Calculated properties

band alignment in G0W0 (on r²SCAN's bands) gives the (100) surface of CuAu-ordered InGaP2 [P-4m2] (remark: from the mean of two faces 0.3 eV apart) a G0W0 ionization potential of 5.97 eV and a depth of the G0W0 conduction band minimum below the vacuum level at the most stable surface of 4.08 eV.